First-principles data

Within ωB97M-V/SMD//B3LYP-D4, cleavage of the Sn–O bond between Sn(OH)<sub>3</sub> and OGa(OH)<sub>2</sub>(H<sub>2</sub>O) by HF<sub>2</sub>⁻ in aqueous solution (cluster model, In/Ga/Zn/Sn oxide such as IGZO or ITO) (3 added explicit waters, c(etchant) = 1 mol/L, via initial addition of the new group to the metal) (remark: this method missed its lab check; the change with temperature is unreliable; the metal has fewer neighbors than in many solids, so may react far more easily than its film; the metal may hold too few waters; ωB97M-V's barriers on metals are below measured ones; forms with a further bridge, which can be much lower, were left out) is found to have a Gibbs energy of activation at 80 °C taken as the largest increase from the reactants or any preceding minimum of 38.9 kJ mol⁻¹ and a log10 of the Eyring rate constant per bond (s⁻¹) at 80 °C and 1 M etchant of 7.1.

the aqueous cleavage of the Hf-O bond of Hf(OH)3-OHf(OH)3 (a cluster model of HfO2) by oxalic acid (3 further explicit waters, etchant at 1 mol/L, a path on which the metal first binds the new group) was studied in ωB97M-V/SMD//B3LYP-D4 (remark: this method missed its lab check; the change with temperature is unreliable; the metal has fewer neighbors than in many solids, so may react far more easily than its film; the metal may hold too few waters; ωB97M-V's barriers on metals are below measured ones; forms with a further bridge, which can be much lower, were left out), where its effective activation Gibbs energy at 80 °C (maximum rise above the lowest preceding minimum, reactants and off-path minima included) equals 54.7 kJ mol⁻¹ and its log10 of the Eyring rate constant per bond (s⁻¹) at 80 °C and 1 M etchant equals 4.8.

Within ωB97M-V/SMD//B3LYP-D4, the H<sub>3</sub>PO<sub>4</sub>-assisted hydrolysis of the Si-O bond of Si(OH)F<sub>2</sub>-OH in aqueous solution (3 additional explicit H₂O, etchant at 1 mol L⁻¹, associative reaction path) (remark: this method missed its lab check; the change with temperature is unreliable) is found to have a Gibbs energy of activation at 80 °C taken as the largest increase from the reactants or any preceding minimum of 52.1 kJ mol⁻¹, a log10 of the Eyring rate constant per bond (s⁻¹) at 80 °C and 1 M etchant of 5.2, a Gibbs energy of activation at 160 °C taken as the largest increase from the reactants or any preceding minimum of 69.9 kJ mol⁻¹ and a log10 of the Eyring rate constant per bond (s⁻¹) at 160 °C and 1 M etchant of 4.5.

Within ωB97M-V/SMD//B3LYP-D4, the cleavage of the Ge–O bond by H<sub>3</sub>PO<sub>4</sub> in water for the Ge(OH)<sub>3</sub>-OSiH<sub>3</sub> cluster model of oxidized SiGe (6 additional explicit H₂O, etchant at 1 mol L⁻¹, associative reaction path) (remark: this method missed its lab check; the change with temperature is unreliable) is found to have a Gibbs energy of activation at 80 °C taken as the largest increase from the reactants or any preceding minimum of 64.0 kJ mol⁻¹, a log10 of the Eyring rate constant per bond (s⁻¹) at 80 °C and 1 M etchant of 3.4, a Gibbs energy of activation at 160 °C taken as the largest increase from the reactants or any preceding minimum of 83.0 kJ mol⁻¹ and a log10 of the Eyring rate constant per bond (s⁻¹) at 160 °C and 1 M etchant of 2.9.

Within ωB97M-V/SMD//B3LYP-D4, the oxidation of the Si-Ge linkage of the cluster SiH(GeH<sub>3</sub>)<sub>2</sub>-GeH<sub>3</sub>, modelling SiGe, by aqueous CH₃COOOH in the presence of HF (extra explicit H2O: 3, etchant: 1 M and preassociated, oxidation: single-step) (remark: this method missed its lab check; the change with temperature is unreliable; ωB97M-V's barriers for Ge and SiGe are far above those from measured etch rates) is found to have a Gibbs energy of activation at 80 °C taken as the largest increase from the reactants or any preceding minimum of 131.6 kJ mol⁻¹ and a log10 of the Eyring rate constant per bond (s⁻¹) at 80 °C and 1 M preassociated etchant of -6.6.

HCl attack on a Sc(OH)F(H<sub>2</sub>O)-OSc(OH)<sub>2</sub>(H<sub>2</sub>O) cluster representing Sc<sub>2</sub>O<sub>3</sub> with Sc–O bond rupture in aqueous medium (3 additional explicit water molecules, 1 M preassociated etchant, incoming ligand binds to the metal first) was studied in ωB97M-V/SMD//B3LYP-D4 (remark: this method missed its lab check; the change with temperature is unreliable; the metal has fewer neighbors than in many solids, so may react far more easily than its film; the metal may hold too few waters; ωB97M-V's barriers on metals are below measured ones; forms with a further bridge, which can be much lower, were left out), where its Gibbs energy of activation at 80 °C taken as the largest increase from the reactants or any preceding minimum equals 57.7 kJ mol⁻¹ and its log10 of the Eyring rate constant per bond (s⁻¹) at 80 °C and 1 M preassociated etchant equals 4.3.

ScCl<sub>2</sub>(H<sub>2</sub>O)–NHSc(OH)<sub>2</sub>(H<sub>2</sub>O) + H<sub>3</sub>O⁺(aq) (Sc–N acid hydrolysis, ScN cluster model) (explicit solvation by 3 extra waters, 1 molar etchant, hydrolytic mechanism) was studied in ωB97M-V/SMD//B3LYP-D4 (remark: this method missed its lab check; the change with temperature is unreliable; the metal has fewer neighbors than in many solids, so may react far more easily than its film; the metal may hold too few waters; ωB97M-V's barriers on metals are below measured ones; forms with a further bridge, which can be much lower, were left out), where its Gibbs energy of activation at 80 °C taken as the largest increase from the reactants or any preceding minimum equals 68.8 kJ mol⁻¹, its log10 of the Eyring rate constant per bond (s⁻¹) at 80 °C and 1 M etchant equals 2.7, its Gibbs energy of activation at 160 °C taken as the largest increase from the reactants or any preceding minimum equals 71.3 kJ mol⁻¹ and its log10 of the Eyring rate constant per bond (s⁻¹) at 160 °C and 1 M etchant equals 4.4.

Within ωB97M-V/SMD//B3LYP-D4, the aqueous cleavage of the Si-B bond of SiH2(OH)-BH3⁻ (a cluster model of boron-doped silicon) by OH⁻ with N(CH3)4⁺ (adduct-free direct pathway, 1 M etchant as a preformed complex, 3 added explicit waters) (remark: this method missed its lab check; the change with temperature is unreliable) is found to have a Gibbs energy of activation at 80 °C taken as the largest increase from the reactants or any preceding minimum of 151.7 kJ mol⁻¹ and a log10 of the Eyring rate constant per bond (s⁻¹) at 80 °C and 1 M preassociated etchant of -9.6.

the Ge-Ge bond-breaking attack of OH⁻(aq) on the Ge(GeH<sub>3</sub>)(OH)<sub>2</sub>-GeH<sub>3</sub> cluster model of germanium (etchant at 1 mol/L, no additional explicit waters, associative path) was studied in ωB97M-V/SMD//B3LYP-D4 (remark: this method missed its lab check; the change with temperature is unreliable; with so few waters the barrier may be far off; ωB97M-V's barriers for Ge and SiGe are far above those from measured etch rates), where its Gibbs energy of activation at 80 °C taken as the largest increase from the reactants or any preceding minimum equals 50.1 kJ mol⁻¹ and its log10 of the Eyring rate constant per bond (s⁻¹) at 80 °C and 1 M etchant equals 5.5.

Ti-N scission by H<sub>3</sub>PO<sub>4</sub> at an oxidized Ti nitride surface (aqueous, cluster model Ti(OH)<sub>3</sub>-NHTi(OH)<sub>3</sub>) (3 added explicit waters, c(etchant) = 1 mol/L, via initial addition of the new group to the metal) was studied in ωB97M-V/SMD//B3LYP-D4 (remark: this method missed its lab check; the change with temperature is unreliable; rough, as its top isn't a saddle; the metal has fewer neighbors than in many solids, so may react far more easily than its film; the metal may hold too few waters; ωB97M-V's barriers on metals are below measured ones; forms with a further bridge, which can be much lower, were left out), where its Gibbs energy of activation at 80 °C taken as the largest increase from the reactants or any preceding minimum equals 48.2 kJ mol⁻¹, its log10 of the Eyring rate constant per bond (s⁻¹) at 80 °C and 1 M etchant equals 5.7, its Gibbs energy of activation at 160 °C taken as the largest increase from the reactants or any preceding minimum equals 48.6 kJ mol⁻¹ and its log10 of the Eyring rate constant per bond (s⁻¹) at 160 °C and 1 M etchant equals 7.1.

Within ωB97M-V/SMD//B3LYP-D4, the aqueous cleavage of the In-O bond of In(OH)2(H2O)-OSi(OH)3 (a cluster model of a silicate of In) by H2O2 (keeping its O-O bond) (3 further explicit waters, etchant at 1 mol/L, a path on which the metal first binds the new group) (remark: this method missed its lab check; the change with temperature is unreliable; a structure keeps a stray imaginary mode; the metal has fewer neighbors than in many solids, so may react far more easily than its film; the metal may hold too few waters; ωB97M-V's barriers on metals are below measured ones; forms with a further bridge, which can be much lower, were left out) is found to have a Gibbs energy of activation at 80 °C taken as the largest increase from the reactants or any preceding minimum of 43.8 kJ mol⁻¹ and a log10 of the Eyring rate constant per bond (s⁻¹) at 80 °C and 1 M etchant of 6.4.

Within ωB97M-V/SMD//B3LYP-D4, the aqueous cleavage of the Si-As bond of SiH2(OH)-AsH2 (a cluster model of arsenic-doped silicon) by water (helped by H3PO4) (reactants plus 3 explicit H2O, etchant conc. 1 M, direct non-adduct route) (remark: this method missed its lab check; the change with temperature is unreliable) is found to have a Gibbs energy of activation at 80 °C taken as the largest increase from the reactants or any preceding minimum of 94.2 kJ mol⁻¹, a log10 of the Eyring rate constant per bond (s⁻¹) at 80 °C and 1 M etchant of -1.1, a Gibbs energy of activation at 160 °C taken as the largest increase from the reactants or any preceding minimum of 109.9 kJ mol⁻¹ and a log10 of the Eyring rate constant per bond (s⁻¹) at 160 °C and 1 M etchant of -0.3.

HF attack on a Sc(OH)<sub>2</sub>(H<sub>2</sub>O)-NHSc(OH)<sub>2</sub>(H<sub>2</sub>O) cluster representing ScN with Sc–N bond rupture in aqueous medium (3 added explicit waters, c(etchant) = 1 mol/L, via initial addition of the new group to the metal) was studied in ωB97M-V/SMD//B3LYP-D4 (remark: this method missed its lab check; the change with temperature is unreliable; the metal has fewer neighbors than in many solids, so may react far more easily than its film; the metal may hold too few waters; ωB97M-V's barriers on metals are below measured ones; forms with a further bridge, which can be much lower, were left out), where its Gibbs energy of activation at 80 °C taken as the largest increase from the reactants or any preceding minimum equals 61.7 kJ mol⁻¹ and its log10 of the Eyring rate constant per bond (s⁻¹) at 80 °C and 1 M etchant equals 3.7.

the Ge–H bond of GeH(SiH<sub>3</sub>)<sub>2</sub>–H, a SiGe cluster model, cleaved by water with H<sub>3</sub>PO<sub>4</sub> assisting, in water (reactants plus 3 explicit H2O, etchant conc. 1 M, direct non-adduct route) was studied in ωB97M-V/SMD//B3LYP-D4 (remark: this method missed its lab check; the change with temperature is unreliable; ωB97M-V's barriers for Ge and SiGe are far above those from measured etch rates), where its Gibbs energy of activation at 80 °C taken as the largest increase from the reactants or any preceding minimum equals 159.9 kJ mol⁻¹, its log10 of the Eyring rate constant per bond (s⁻¹) at 80 °C and 1 M etchant equals -10.8, its Gibbs energy of activation at 160 °C taken as the largest increase from the reactants or any preceding minimum equals 174.6 kJ mol⁻¹ and its log10 of the Eyring rate constant per bond (s⁻¹) at 160 °C and 1 M etchant equals -8.1.